First-principles data

rev-vdW-DF2 run on α-cristobalite SiO2(101) slab bearing 4.9 single silanols (≡Si-OH) per square nanometer of surface, band of the O-H stretch of OH bonded to Si (2 modes per cell) at the reacting site after the step O-SiMe3* + WF6 → O-WF5* + SiMe3F (earlier: SiMe3(NMe2) binds at O-H and loses NMe2 as HNMe2), 1.6 nm² cell (remark: the product may have lower forms) finished: mean length of the stretching bonds = 0.972 Å